{"compound": "V2SiO4", "space_group": "No. 227", "system": "at 600 K", "method": "r2SCAN+U", "lattice thermal conductivity (kL) [W/m·K]": 17, "isotopically pure lattice thermal conductivity [W/m·K]": 17, "phonon thermal conductivity for a grain size of 100 nm [W/m·K]": 11, "lattice heat diffusivity [mm²/s]": 4.7, "volumetric heat capacity at constant volume [MJ/(m³ K)]": 3.70, "anharmonic linewidth/frequency (heat-capacity-weighted, %)": 1.7}
{"compound": "Ga2Al4O9", "space_group": "No. 165", "system": "at 300 K", "method": "r2SCAN meta-GGA", "lattice thermal conductivity (kL) [W/m·K]": 16, "isotopically pure lattice thermal conductivity [W/m·K]": 16, "phonon thermal conductivity for a grain size of 100 nm [W/m·K]": 8.4, "lattice heat diffusivity [mm²/s]": 5.0, "volumetric heat capacity at constant volume [MJ/(m³ K)]": 3.13, "anharmonic linewidth/frequency (heat-capacity-weighted, %)": 1.1}
{"compound": "SrCa2SnSe4", "space_group": "No. 10", "system": "at 300 K", "method": "r2SCAN+rVV10", "lattice thermal conductivity (kL) [W/m·K]": 1.8, "isotopically pure lattice thermal conductivity [W/m·K]": 1.9, "phonon thermal conductivity for a grain size of 100 nm [W/m·K]": 1.4, "lattice heat diffusivity [mm²/s]": 1.3, "volumetric heat capacity at constant volume [MJ/(m³ K)]": 1.46, "anharmonic linewidth/frequency (heat-capacity-weighted, %)": 4.4}
{"compound": "alpha-Al2O3", "space_group": "R-3c", "system": "at 300 K", "method": "r2SCAN meta-GGA", "κph ∥ a [W/m·K]": 35, "lattice thermal conductivity along the b axis [W/m·K]": 35, "phonon thermal conductivity parallel to c [W/m·K]": 38, "measured": "thermal conductivity 0.3 W/(cm K) (corundum, in the basal plane, 298 K), thermal conductivity 0.4 W/(cm K), or 40 W/(m K) (sapphire, single crystal, along c, 300 K)"}
{"compound": "Na3GaB4O9", "space_group": "No. 11", "system": "at 300 K", "method": "r2SCAN meta-GGA", "lattice thermal conductivity (kL) [W/m·K]": 3.0, "isotopically pure lattice thermal conductivity [W/m·K]": 3.1, "phonon thermal conductivity for a grain size of 100 nm [W/m·K]": 2.3, "lattice heat diffusivity [mm²/s]": 1.3, "volumetric heat capacity at constant volume [MJ/(m³ K)]": 2.37, "anharmonic linewidth/frequency (heat-capacity-weighted, %)": 2.4}
{"compound": "Mg14CdZnO16", "space_group": "P4/mmm", "system": "at 600 K", "method": "r2SCAN meta-GGA", "κph ∥ a [W/m·K]": 7.8, "lattice thermal conductivity along the b axis [W/m·K]": 7.8, "phonon thermal conductivity parallel to c [W/m·K]": 7.9}
{"compound": "AlGeO3", "space_group": "No. 162", "system": "at 600 K", "method": "r2SCAN meta-GGA", "κph ∥ a [W/m·K]": 20, "lattice thermal conductivity along the b axis [W/m·K]": 20, "phonon thermal conductivity parallel to c [W/m·K]": 13}
{"compound": "CuInGeS4", "space_group": "No. 82", "system": "at 600 K", "method": "r2SCAN meta-GGA", "κph ∥ a [W/m·K]": 2.8, "lattice thermal conductivity along the b axis [W/m·K]": 2.8, "phonon thermal conductivity parallel to c [W/m·K]": 4.4}